compound & space group & system & method & e²qQ/h of ²⁷Al [MHz] & Voronoi atomic spin population ρ [electrons] \\
\hline
AlN & - & Si–vacancy defect pair (Si$_{\mathrm{Al}}$–Va$_{\mathrm{N}}$), charge -1, spin 1/2, about Cs symmetry, nucleus: Al with 4 N at 1.89 to 1.91 Å, 3.33 Å from the atom with the most spin, mean of 2 alike & r²SCAN on HSE06 geometries & -2.33 & 0.006 \\
α-Al2O3 & R-3c & Cl on O's site next to Zn on Al's site, charge +1, spin 1/2, about C1 symmetry, nucleus: Al with 6 O at 1.82 to 2.01 Å, 1.87 Å from the atom with the most spin & DD-PBE0 on HSE06 geometries & -3.05 & -0.009 \\